Computed values

At the r²SCAN+rVV10 level, the reaction [C4H10O3P]* + Ru(tmm)(CO)3 → [C4H10O3P]Ru(tmm)(CO)2* + CO (Ru(tmm)(CO)3 = tricarbonyl(trimethylenemethane)ruthenium) at a full inhibitor layer of butylphosphonic acid (bound by BuPO3H2 + OH* → PC4H10O3* + H2O; 0.7 per nm²) on methylated amorphous SiO2 with 2.8 Si-CH3/nm² and 1.4 OH/nm² (model of SiOCH) (1.45 nm² cell) (remark: not checked against measurements; an unconfirmed saddle; one patch of a glass that a learned potential made; the slab may have a lower form) shows a transition-state energy (relative to the separated reactants) of 1.33 eV and an activation barrier (from the adsorbed state) of 1.93 eV.